Calculated properties

## gas-phase dissociative electron attachment e⁻ + Ir(iPr-amd)(CO) → Ir(CO)⁻ + iPr-amd, iPr-amd: N,N'-diisopropylacetamidinato
PBE0-D3(BJ)//ωB97X-D3(BJ) results
remark: not checked against measurements
minimum energy thermochemically required for the reaction at 0 K: 2.47 eV

## gas-phase dissociative ionization e⁻ + SiH3(iBu) → SiH2(iBu) + H⁺ + 2 e⁻
PBE0-D3(BJ)//ωB97X-D3(BJ) results
remark: not checked against measurements
minimum energy thermochemically required for the reaction at 0 K: 17.34 eV